First-principles data

(001)-oriented SrRuO3/P4mm-BaTiO3/SrRuO3 heterostructure with SrO-terminated electrodes under short-circuit boundary conditions, 17 cation planes thick, ending in TiO2, at -2.2% biaxial strain, cubic perovskite SrRuO3 strained to fit the film, abrupt single-domain model by spin-polarized r2SCAN+rVV10 on geometries relaxed without spin (remark: the same calculation in r2SCAN+rVV10 missed its lab check; sensitive to spin; a band edge is near the Fermi level in r2SCAN+rVV10, so carriers may spill into the film; includes any change in the interface's bonding) → ΔφBn on switching P from pointing toward the electrode to pointing away from it 1.11 eV
wurtzite AlN (0001) film sandwiched between short-circuited SrO-terminated SrIrO3(001) electrodes, 8 cation planes thick, cubic perovskite SrIrO3 strained to fit the film, abrupt single-domain model by PBEsol on r2SCAN+rVV10 geometries (remark: the same calculation in r2SCAN+rVV10 missed its lab check; an electrode reconstructed; carriers spilled into the film in r2SCAN+rVV10, so barriers and fields reflect a pinned band edge, not the interface; includes any change in the interface's bonding) → ΔφBn on switching P from pointing toward the electrode to pointing away from it 2.75 eV
a shorted capacitor of tetragonal (P4mm) PbTiO3 (001) between Pt(001) electrodes, 17 cation planes thick, ending in PbO, fcc Pt strained to fit the film, abrupt single-domain model, with Sr in place of all the outermost cations at its top interface, at the bottom electrode by PBEsol on r2SCAN+rVV10 geometries (remark: the same calculation in r2SCAN+rVV10 missed its lab check; carriers spilled into the film in r2SCAN+rVV10, so barriers and fields reflect a pinned band edge, not the interface; includes any change in the interface's bonding) → ΔφBn on switching P from pointing toward the electrode to pointing away from it 0.23 eV
(001)-oriented SrRuO3/P4mm-PbTiO3/SrRuO3 heterostructure with RuO2-terminated electrodes under short-circuit boundary conditions, 17 cation planes thick, ending in PbO, cubic perovskite SrRuO3 strained to fit the film, abrupt single-domain model, with Ba in place of all the outermost cations at its top interface, at the bottom electrode by spin-polarized r2SCAN+rVV10 on geometries relaxed without spin (remark: the same calculation in r2SCAN+rVV10 missed its lab check; carriers spilled into the film in r2SCAN+rVV10, so barriers and fields reflect a pinned band edge, not the interface; sensitive to spin; a band edge is near the Fermi level in r2SCAN+rVV10, so carriers may spill into the film; includes any change in the interface's bonding) → ΔφBn on switching P from pointing toward the electrode to pointing away from it 0.96 eV